First-principles data

Calculations on the Ruddlesden–Popper (RP) compound Sr$_{5}$Ti$_{4}$O$_{13}$ ((001) film at -1% biaxial strain, space group Ccce) with r2SCAN+rVV10 (remark: not checked against measurements) yield an average Sr bond length of 2.696 Å, a smallest nearest-neighbor distance around Sr of 2.482 Å, an ECN of Sr of 10.4, a greatest distance of any Sr atom from its ideal site of 0.03 Å, an average Ti bond length of 1.944 Å and a smallest nearest-neighbor distance around Ti of 1.928 Å.

With r2SCAN+rVV10, we obtain for perovskite SrZrO3 ((110) film at 0% biaxial strain, space group P-1) (remark: not checked against measurements) an average Sr bond length of 2.672 Å, a smallest nearest-neighbor distance around Sr of 2.512 Å, an ECN of Sr of 7.8, a greatest distance of any Sr atom from its ideal site of 0.18 Å, an average Zr bond length of 2.097 Å and a smallest nearest-neighbor distance around Zr of 2.095 Å.

With r2SCAN+rVV10, we obtain for (Y, Al) co-substituted perovskite SrTiO$_{3}$ (4 Y on Sr sites and 4 Al on Ti sites per 8 formula units) (single stress-free SQS cell, P1) (remark: not checked against measurements) an average Sr bond length of 2.624 Å, a smallest nearest-neighbor distance around Sr of 2.419 Å, an ECN of Sr of 9.7, a greatest distance of any Sr atom from its ideal site of 0.15 Å, an average Y bond length of 2.440 Å and a smallest nearest-neighbor distance around Y of 2.316 Å.

Calculations on perovskite SrTiO3 with 1 Zr for Ti in 4 formula units ((001) film at +2% biaxial strain, space group P1) with r2SCAN+rVV10 (remark: not checked against measurements; for one orientation of the dopants) yield an average Sr bond length of 2.749 Å, a smallest nearest-neighbor distance around Sr of 2.576 Å, an ECN of Sr of 10.3, a greatest distance of any Sr atom from its ideal site of 0.17 Å, an average Zr bond length of 2.076 Å and a smallest nearest-neighbor distance around Zr of 2.048 Å.

With r2SCAN+rVV10, we obtain for Zr-alloyed RP Sr$_{3}$Ti$_{2}$O$_{7}$ (2 Ti → Zr per 2 f.u.) (minimum-energy configuration among those examined, no residual stress, sp. gr. P21/m) (remark: not checked against measurements; its symmetry isn't settled) an average Sr bond length of 2.697 Å, a smallest nearest-neighbor distance around Sr of 2.409 Å, an ECN of Sr of 8.7, a greatest distance of any Sr atom from its ideal site of 0.08 Å, an average Zr bond length of 2.077 Å and a smallest nearest-neighbor distance around Zr of 2.070 Å.

Calculations on the Ruddlesden–Popper (RP) compound Sr$_{2}$TiO$_{4}$ (biaxially strained (001) film, ε = 0%, space group I4/mmm) with r2SCAN+rVV10 (remark: not checked against measurements) yield an average Sr bond length of 2.661 Å, a smallest nearest-neighbor distance around Sr of 2.466 Å, an ECN of Sr of 8.7, a greatest distance of any Sr atom from its ideal site of 0.04 Å, an average Ti bond length of 1.952 Å and a smallest nearest-neighbor distance around Ti of 1.938 Å.

With r2SCAN+rVV10, we obtain for perovskite-type SrTiO$_{3}$ (pseudomorphic (110) layer, biaxial strain ε$_{∥}$ = +3%, Cc) (remark: not checked against measurements) an average Sr bond length of 2.768 Å, a smallest nearest-neighbor distance around Sr of 2.622 Å, an ECN of Sr of 11.3, a greatest distance of any Sr atom from its ideal site of 0.15 Å, an average Ti bond length of 1.947 Å and a smallest nearest-neighbor distance around Ti of 1.864 Å.

Calculations on the Ruddlesden–Popper (RP) compound Sr$_{4}$Ti$_{3}$O$_{10}$ ((001) film at -0.5% biaxial strain, space group Cmce) with r2SCAN+rVV10 (remark: not checked against measurements) yield an average Sr bond length of 2.698 Å, a smallest nearest-neighbor distance around Sr of 2.478 Å, an ECN of Sr of 10.3, a greatest distance of any Sr atom from its ideal site of 0.02 Å, an average Ti bond length of 1.947 Å and a smallest nearest-neighbor distance around Ti of 1.937 Å.

Calculations on perovskite SrHfO3 with 1 Al for Hf and 1 Ta for Hf in 8 formula units (lowest arrangement found, stress-free, space group P-1) with r2SCAN+rVV10 (remark: not checked against measurements) yield an average Sr bond length of 2.714 Å, a smallest nearest-neighbor distance around Sr of 2.491 Å, an ECN of Sr of 9.2, a greatest distance of any Sr atom from its ideal site of 0.17 Å, an average Hf bond length of 2.068 Å and a smallest nearest-neighbor distance around Hf of 2.046 Å.

With r2SCAN+rVV10, we obtain for Ruddlesden-Popper-type Sr$_{3}$Ti$_{2}$O$_{7}$ in which Sr is partly replaced by La and Na (1 and 1, respectively, per 2 formula units) (most stable arrangement identified, P1 cell fully relaxed at 0 GPa) (remark: not checked against measurements) an average Sr bond length of 2.667 Å, a smallest nearest-neighbor distance around Sr of 2.442 Å, an ECN of Sr of 9.1, a greatest distance of any Sr atom from its ideal site of 0.08 Å, an average La bond length of 2.676 Å and a smallest nearest-neighbor distance around La of 2.543 Å.

With r2SCAN+rVV10, we obtain for perovskite SrHfO3 with 2 Al for Hf and 1 O vacancy in 8 formula units (lowest arrangement found, stress-free, space group Amm2) (remark: not checked against measurements) an average Sr bond length of 2.704 Å, a smallest nearest-neighbor distance around Sr of 2.451 Å, an ECN of Sr of 8.8, a greatest distance of any Sr atom from its ideal site of 0.17 Å, an average Hf bond length of 2.068 Å and a smallest nearest-neighbor distance around Hf of 2.037 Å.

Calculations on perovskite SrTiO$_{3}$ with 1 Ti replaced by Si in a supercell of 4 formula units (P4/m, cell relaxed at zero pressure) with r2SCAN+rVV10 (remark: not checked against measurements) yield an average Sr bond length of 2.703 Å, a smallest nearest-neighbor distance around Sr of 2.640 Å, an ECN of Sr of 11.8, a greatest distance of any Sr atom from its ideal site of 0.04 Å, an average Si bond length of 1.829 Å and a smallest nearest-neighbor distance around Si of 1.820 Å.

With r2SCAN+rVV10, we obtain for perovskite SrTiO$_{3}$ with 1 substitutional Ca_Ti and 1 V_O in 4 formula units (stress-free Cm structure, most stable atomic arrangement found) (remark: not checked against measurements; the perovskite cell is partly reconstructed) an average Sr bond length of 2.664 Å, a smallest nearest-neighbor distance around Sr of 2.524 Å, an ECN of Sr of 8.7, a greatest distance of any Sr atom from its ideal site of 0.45 Å, an average Ti bond length of 1.901 Å and a smallest nearest-neighbor distance around Ti of 1.784 Å.

Calculations on a SrTiO$_{3}$–BaTiO$_{3}$ perovskite superlattice with (110) orientation (Pc phase at zero stress, repeating sequence of 2 and 2 cation layers) with r2SCAN+rVV10 (remark: not checked against measurements) yield an average Sr bond length of 2.763 Å, a smallest nearest-neighbor distance around Sr of 2.691 Å, an ECN of Sr of 11.8, a greatest distance of any Sr atom from its ideal site of 0.11 Å, an average Ba bond length of 2.813 Å and a smallest nearest-neighbor distance around Ba of 2.748 Å.

With r2SCAN+rVV10, we obtain for the Ruddlesden–Popper (RP) compound Sr$_{3}$Zr$_{2}$O$_{7}$ (stress-free, space group Cmc21) (remark: not checked against measurements) an average Sr bond length of 2.618 Å, a smallest nearest-neighbor distance around Sr of 2.432 Å, an ECN of Sr of 6.6, a greatest distance of any Sr atom from its ideal site of 0.22 Å, an average Zr bond length of 2.096 Å and a smallest nearest-neighbor distance around Zr of 2.084 Å.

With r2SCAN+rVV10, we obtain for La/Al co-substituted Sr$_{4}$Ti$_{3}$O$_{10}$ (Ruddlesden-Popper phase, 2 La replacing Sr and 2 Al replacing Ti in 2 f.u.) (most stable arrangement identified, C2 cell fully relaxed at 0 GPa) (remark: not checked against measurements) an average Sr bond length of 2.684 Å, a smallest nearest-neighbor distance around Sr of 2.457 Å, an ECN of Sr of 9.8, a greatest distance of any Sr atom from its ideal site of 0.08 Å, an average La bond length of 2.683 Å and a smallest nearest-neighbor distance around La of 2.585 Å.

Calculations on (Al, F) co-substituted perovskite SrTiO$_{3}$ (1 Al on Ti sites and 1 F on O sites per 8 formula units) (most stable arrangement identified, P1 cell fully relaxed at 0 GPa) with r2SCAN+rVV10 (remark: not checked against measurements; its symmetry isn't settled) yield an average Sr bond length of 2.738 Å, a smallest nearest-neighbor distance around Sr of 2.624 Å, an ECN of Sr of 11.8, a greatest distance of any Sr atom from its ideal site of 0.09 Å, an average Ti bond length of 1.943 Å and a smallest nearest-neighbor distance around Ti of 1.807 Å.

Calculations on a SrTiO$_{3}$–BaTiO$_{3}$ perovskite superlattice with (111) orientation (sublayers of 1 and 3 cation planes, respectively, stress-free R3m structure) with r2SCAN+rVV10 (remark: not checked against measurements) yield an average Sr bond length of 2.788 Å, a smallest nearest-neighbor distance around Sr of 2.688 Å, an ECN of Sr of 11.7, a greatest distance of any Sr atom from its ideal site of 0.13 Å, an average Ba bond length of 2.816 Å and a smallest nearest-neighbor distance around Ba of 2.757 Å.

With r2SCAN+rVV10, we obtain for a (001) superlattice of perovskite SrTiO3 and BaTiO3 (3 and 1 cation planes in turn, stress-free, space group Cm) (remark: not checked against measurements; its symmetry isn't settled) an average Sr bond length of 2.757 Å, a smallest nearest-neighbor distance around Sr of 2.684 Å, an ECN of Sr of 11.9, a greatest distance of any Sr atom from its ideal site of 0.10 Å, an average Ba bond length of 2.813 Å and a smallest nearest-neighbor distance around Ba of 2.750 Å.

Calculations on perovskite SrTiO3 with 1 Ga for Ti and 1 Nb for Ti in 8 formula units (lowest arrangement found, stress-free, space group P1) with r2SCAN+rVV10 (remark: not checked against measurements) yield an average Sr bond length of 2.734 Å, a smallest nearest-neighbor distance around Sr of 2.618 Å, an ECN of Sr of 11.3, a greatest distance of any Sr atom from its ideal site of 0.09 Å, an average Ti bond length of 1.951 Å and a smallest nearest-neighbor distance around Ti of 1.882 Å.

Calculations on rs-MgO (16-f.u. supercell, 2 Mg replaced with Sr) (one quasi-random cell, stress-free, space group Fmmm) with r2SCAN+rVV10 (remark: not checked against measurements) yield an average Sr bond length of 2.347 Å, a smallest nearest-neighbor distance around Sr of 2.322 Å, an ECN of Sr of 6, a greatest distance of any Sr atom from its ideal site of 0.01 Å, an average Mg bond length of 2.134 Å and a smallest nearest-neighbor distance around Mg of 1.985 Å.

With r2SCAN+rVV10, we obtain for perovskite SrTiO$_{3}$ with 1 Ti replaced by Hf in a supercell of 4 formula units ((111) epitaxial film at a biaxial misfit strain of -2%, P1 phase) (remark: not checked against measurements; for one orientation of the dopants) an average Sr bond length of 2.701 Å, a smallest nearest-neighbor distance around Sr of 2.512 Å, an ECN of Sr of 10.5, a greatest distance of any Sr atom from its ideal site of 0.10 Å, an average Hf bond length of 2.042 Å and a smallest nearest-neighbor distance around Hf of 2.033 Å.

With r2SCAN+rVV10, we obtain for perovskite SrTiO$_{3}$:Ga,Ta (1 Ga_Ti + 1 Ta_Ti per 8 f.u.) (lowest arrangement found, stress-free, space group R3) (remark: not checked against measurements) an average Sr bond length of 2.726 Å, a smallest nearest-neighbor distance around Sr of 2.614 Å, an ECN of Sr of 11.1, a greatest distance of any Sr atom from its ideal site of 0.13 Å, an average Ti bond length of 1.953 Å and a smallest nearest-neighbor distance around Ti of 1.910 Å.

With r2SCAN+rVV10, we obtain for perovskite-type SrSnO$_{3}$ ((110) epilayer, +2% equibiaxial strain, Pnma) (remark: not checked against measurements) an average Sr bond length of 2.686 Å, a smallest nearest-neighbor distance around Sr of 2.527 Å, an ECN of Sr of 8.3, a greatest distance of any Sr atom from its ideal site of 0.21 Å, an average Sn bond length of 2.073 Å and a smallest nearest-neighbor distance around Sn of 2.061 Å.